First-principles data

Experimentally, HfTiO4 (Pbcn) has a density of 7.21 g/cm³. According to r²SCAN, HfTiO4 in C2 has a density ρ of 6.31 g/cm³, an energy relative to competing phases of 37 meV per atom and an E_coh of 7.26 eV atom⁻¹.
At the r²SCAN level, NbGaAl in Imm2 shows a density ρ of 6.48 g/cm³, an E_coh of 4.46 eV atom⁻¹ and a DOS at the Fermi level of 0.488 per eV per atom.